Computed values

DFT (r2SCAN) run on amorphous-phase InGaZnO4, In atom (bonded to 5 O and 1 H; to 6 O without the defect; 2.32 Å from the defect) at an O vacancy holding two H (charge +2; as one H on metal and a hydroxyl; the missing O was bonded to 3 In and 1 Zn; nearest metals In at 1.8 Å, Zn at 2.0 Å, In at 2.4 Å, In at 2.6 Å and Ga at 3.5 Å) (remark: not checked against measurements; a learned potential made the glass; includes a lasting rearrangement of the glass; without the cell's charged background, about 0.2 eV higher per unit of positive charge; with the core hole its sign may differ) finished: In 1s binding energy shift without final-state effects, relative to the In average in the defect-free film = 0.34 eV, initial-state contribution to the In 1s binding energy shift, referenced to the same atom with no defect present = 0.48 eV